Calculated properties

1. Pb3SnSeTe3 in P4/mmm, No. 123, +3% equibiaxial strain in (001): LDA atomic volume 33 Å³/atom